DFT results

Task: estimate the r²SCAN+rVV10 result for the (100) facet of Ni₇In₃ (space group #12) (19.5 Å thick film).
Answer: density of states within about 0.2 eV of the Fermi level 0.932 states/eV per atom

Q: What does GGA-PBEsol give for Ti₃Rh₂NiGaAl₂ (space group #38)?
A: The energy of formation is -0.73 eV per atom.

Task: estimate the GGA-PBEsol result for a neutral rhodium-site vacancy (5-fold site) in Ca₂Rh₃PtSn₄ (space group #115) (30 atoms per supercell, pure elements as reference).
Answer: defect formation energy 0.94 eV

Q: What does GGA-PBEsol give for a film, in (001) orientation, of LaRhAl₂ (film thickness ~11 Å, plane indexed on the ordered lattice, In replacing the outermost Al atoms)?
A: The calculated band gap is 0.00 eV.

Task: estimate the GGA-PBEsol result for rhombohedral KNbO₃ (space group #160).
Answer: mean electron mass 0.67 electron masses

Q: What does GGA-PBEsol give for the (112̄0) facet of ordered InP₀.₇₅As₀.₂₅ (space group #156) (8.4 Å thick film)?
A: The electron affinity is 3.93 eV.

Q: What does r²SCAN+rVV10 give for Cu substituting for Pb in Pb2Bi2Se5 (space group P-3m1) (1 in 8)?
A: The lattice constant a is 4.190 Å, the lattice constant c is 16.84 Å, the mean distance from the doped site to its 6 nearest neighbours is 2.906 Å and the change in volume per atom is -1.966 %.

Task: estimate the GGA-PBEsol result for CaMgCu4Si2Se6Te2 (space group Cm).
Answer: hole mass (harmonic mean over directions) 0.536 m_e and energy of mixing from MgCu2SiSe3Te and CaCu2SiSe3Te in the Cm structure 10.69 meV/atom

Q: What does r²SCAN give for Na₂LaSbTeS₃ (space group #6)?
A: The shear modulus (Hill average) is 17.42 GPa, the Young's modulus (Hill average) is 45.12 GPa, the Poisson's ratio (Hill average) is 0.295, the longitudinal speed of sound in a polycrystal is 3.796 km/s, the transverse speed of sound in a polycrystal is 2.046 km/s and the elastic Debye temperature is 228.2 K.

Task: estimate the HISS result for In₂GaTeSe₂ (space group #8).
Answer: calculated band gap 1.53 eV

Q: What does r²SCAN give for a strontium-on-barium substitution in Ba₂OsInO₆ (space group #225) (1 of 8 replaced) (remark: not the ground state)?
A: The calculated widest gap near the Fermi level is 1.024 eV and the calculated gap between filled and empty levels is 1.024 eV.

Q: What does GGA-PBEsol give for Zr2Ir2CoNiAl2 (space group P-4m2)?
A: The density of states within about 0.4 eV of the Fermi level is 0.561 states/eV per atom, the spin polarisation near the Fermi level is 12.15 %, the largest spin moment on one atom is 1.047 μB, the magnetocrystalline anisotropy (positive for an easy axis) is 0.003 meV/atom, the magnetocrystalline anisotropy per volume (positive for an easy axis) is 0.036 MJ/m³ and the orbital moment of the most magnetic element is 0.022 μB.